Formula, Space group, Functional, Result
BaNi2V2O8 (barium nickel vanadate), R-3, GW (G0W0@r2SCAN), calculated least direct gap 3.66 eV; calculated band gap with spin-orbit coupling 3.65 eV; quasiparticle weight at valence top 0.69; quasiparticle weight at conduction bottom 0.69
Ti2TaNb, F-43m, r2SCAN meta-GGA, colour CIELAB (L*) 74; colour CIELAB (a*) 2; colour CIELAB (b*) 0.00; colour CIELAB (C*) 2
BaIrZn3, Imma, r2SCAN meta-GGA, formation energy -0.41 eV per atom
CsYP2Se4S3, C2, r2SCAN+rVV10 shifted to the HSE06 gap, refractive index at 589 nm (along b) 2.34; refractive index at 589 nm (along c) 2.43; refractive index at 589 nm (perpendicular to the bc plane) 2.50
AgZrSi2O7, C2, r2SCAN meta-GGA, nearest neighbours (Si–O) 1.61 Å; nearest neighbours (Zr–O) 2.01 Å; nearest neighbours (Ag–O) 2.21 Å
Ba5Pd2Ga, I4/mcm, r2SCAN meta-GGA, net magnetic moment 0.06 μB per atom
LaScSb, P4/nmm, r2SCAN+rVV10, plasma frequency 2.11 eV; rms Fermi velocity 3.10 ×10⁵ m/s; resistivity times mean free path 37.5 ×10⁻¹⁶ Ω m²; lowest plasma frequency 1.82 eV; highest plasma frequency 2.24 eV; resistivity times mean free path along best axis 33.3 ×10⁻¹⁶ Ω m²
NbV2Ir3, P4/mmm, r2SCAN meta-GGA, mean interband ε2 from 800 to 2500 nm 30
Ti2TeS3, Pm, r2SCAN+rVV10, elastic constant (C46) -2.5 GPa
Hf2Ni3CuIn2, P3m1, r2SCAN meta-GGA, mean Bader charge (Hf) 1.62 e; mean Bader charge (Ni) -0.89 e; mean Bader charge (Cu) -0.68 e; mean Bader charge (In) 0.06 e
C12H10Cl2N2O4Pd, P-1, r2SCAN+rVV10, shear modulus 9.7 GPa; Young's modulus 24.8 GPa; Poisson ratio 0.28; density 2.14 g/cm³; hydrostatic bulk modulus 12.0 GPa; universal anisotropy index 33
MnAu2, I4/mmm, r2SCAN meta-GGA, states at the Fermi level 0.32 per eV per atom
Y2NiIn8, P4/mmm, r2SCAN meta-GGA, "electrons per atom (filled shells, Y 4d) 2.4; band centre from the Fermi level (filled shells, Y 4d) -2.38 eV; electrons per atom (filled shells, Ni 3d) 8.9; band centre from the Fermi level (filled shells, Ni 3d) -2.03 eV; electrons per atom (filled shells, In 5s) 1.1; band centre from the Fermi level (filled shells, In 5s) -5.79 eV"
Y6As3P2Se, C2/m, r2SCAN meta-GGA, elastic constant (C11) 194 GPa; elastic constant (C12) 30.2 GPa; elastic constant (C13) 33.7 GPa; elastic constant (C22) 162 GPa; elastic constant (C23) 65.2 GPa; elastic constant (C33) 157 GPa
LiNiBO3, P-1, r2SCAN+U, calculated band gap 3.49 eV
Ti3MnFe4, P4/mmm, r2SCAN meta-GGA, formation energy -0.09 eV per atom
Cu2Au6Zn, C2/m, r2SCAN meta-GGA, formation energy -0.08 eV per atom
Na2Al2Te3S, C2, HSE06 hybrid DFT, calculated least direct gap 3.29 eV; calculated band gap with spin-orbit coupling 3.15 eV; calculated least direct gap with spin-orbit coupling 3.15 eV
Sr2AsI, R-3m, r2SCAN+rVV10, mean Bader basin volume (Sr) 21.1 Å³; mean Bader basin volume (As) 46.6 Å³; mean Bader basin volume (I) 52.9 Å³
K2Y2NpS6, C2/m, r2SCAN+rVV10, mean Bader basin volume (K) 21.8 Å³; mean Bader basin volume (Y) 14.5 Å³; mean Bader basin volume (Np) 19.0 Å³; mean Bader basin volume (S) 34.3 Å³
Rb2PaI5F, I4mm, HSE06 hybrid DFT, calculated band gap 3.10 eV
Ca2InSn, P4/mmm, r2SCAN meta-GGA, absorption of a small sphere in water (400 to 700 nm) 29 μm²/μm³; absorption of a small sphere in water (700 to 1350 nm) 4.4 μm²/μm³
La2PdCu, P21/m, r2SCAN meta-GGA, interband ε2 (0.5 eV) 57; interband ε2 (0.75 eV) 41; interband ε2 (1 eV) 31; interband ε2 (1.25 eV) 26; interband ε2 (1.5 eV) 18; interband ε2 (2 eV) 12
YbWN3, C2/c, r2SCAN meta-GGA, formation energy -1.01 eV per atom